When H2S on GaAs(110) with every top Ga capped by one OH and every top As capped by one H (coverage 0.74 per nm², reacted: split into SH (on Ga) and H (on O), 1 S-H bond opened) is calculated with rev-vdW-DF2//r2SCAN+rVV10 (remark: not checked against measurements; the surface is metastable, as it has a lower form; other products may be lower), the ΔE_ads, reactive, from the gas phase (exothermic < 0) is -0.69 eV.

When RuO4 on an otherwise clean Ir(111) surface (coverage 0.98 per nm², reacted: split into RuO3 (on Ir) and O (on Ir), 1 Ru-O bond opened) is calculated with r2SCAN+rVV10 (remark: this method missed its lab check; other products may be lower), the ΔE_ads, reactive, from the gas phase (exothermic < 0) is -3.74 eV.

We ran HSE06-D3//r2SCAN+rVV10 on CO adsorbed on silicon (100)-(2×1) terminated with one F per dimer atom (coverage 0.85 per nm², reacted: its C on 2 Si, inserted into a surface bond, and in the surface 1 Si-Si bond opened) (remark: not checked against measurements; other products may be lower) and found that its ΔE_ads, reactive, from the gas phase (exothermic < 0) is -0.33 eV.

We ran vdW-DF2 on SiH2Cl2 adsorbed on bare Ti(0001) (coverage 0.84 per nm², reacted: split into SiH (on Ti), H (on Ti) and 2 × Cl (on Ti), 1 Si-H and 2 Si-Cl bonds opened) (remark: the same calculation in r2SCAN+rVV10 missed its lab check) and found that its ΔE_ads, reactive, from the gas phase (exothermic < 0) is -5.65 eV.